Computed values

Q: What does HSE give for nitrogen vacancy near the Al2O3/Al0.25Ga0.75N(0001) interface (Al0.25Ga0.75N side of interface 1, 1.5 Å in, Ga face (0001) against Al2O3, bonded to 1 Al + 3 Ga) (remark: one site in one model; one charge is only metastable; this method missed its lab check; includes rebonding)?
A: The trap energy ET − Ev in Al0.25Ga0.75N band-edge reference, vertical transition -3 → -2 is 3.52 eV, the Franck-Condon relaxation energy in charge state -2 after the vertical transition from -3 is 0.77 eV and the total mass-weighted displacement, -2/-3 is 4.5 amu^½ Å.

Q: What does HSE give for a Si dangling bond (backed by three N) near the interface of Si3N4 on the polar faces of Al0.25Ga0.75N (5.1 Å into the amorphous Si3N4 from interface 2, the N face, (000-1), of Al0.25Ga0.75N against Si3N4) (remark: one site in one model; the glass itself may hold the carrier; this method missed its lab check)?
A: The trap energy ET − Ev in Al0.25Ga0.75N band-edge reference, vertical transition 0 → -1 is 4.24 eV, the Franck-Condon relaxation energy in charge state -1 after the vertical transition from 0 is 1.07 eV, the trap energy ET − Ev in Al0.25Ga0.75N band-edge reference, vertical transition -1 → 0 is 2.08 eV, the Franck-Condon relaxation energy in charge state 0 after the vertical transition from -1 is 1.09 eV and the total mass-weighted displacement, 0/-1 is 1.8 amu^½ Å.

Task: estimate the HSE result for a threefold-coordinated N with a dangling bond (bonded to three Ga) near SiO2/Al0.25Ga0.75N interfaces on polar Al0.25Ga0.75N faces (1.1 Å deep in Al0.25Ga0.75N, interface 2, N-face (000-1) Al0.25Ga0.75N/SiO2) (remark: one site in one model; this method failed its lab check on Si and SiC).
Answer: trap energy ET − Ev in Al0.25Ga0.75N band-edge reference, vertical transition 0 → -1 2.82 eV, Franck-Condon relaxation energy in charge state -1 after the vertical transition from 0 0.83 eV, trap energy ET − Ev in Al0.25Ga0.75N band-edge reference, vertical transition -1 → 0 1.17 eV, Franck-Condon relaxation energy in charge state 0 after the vertical transition from -1 0.82 eV and total mass-weighted displacement, 0/-1 3.5 amu^½ Å